## ZrO2 in P21/c, baddeleyite structure, axes a < b < c, β = 99°, in shear on (110) along [001], other stresses relaxed
HSE06 on r2SCAN geometries results
remark: the same calculation in r2SCAN missed its lab check
ideal shear strength (estimated at the r2SCAN peak strain): 9.41 GPa

## orthorhombic HfO2 in Pca21, polar orthorhombic, shortest axis b and longest a, shear system (110)[001], other five stress components relaxed
RPBE results
remark: the same calculation in r2SCAN missed its lab check; the functionals may not fail in the same way; the crystal gives way abruptly
theoretical strength in shear τth (first local maximum of the Cauchy stress): 2.59 GPa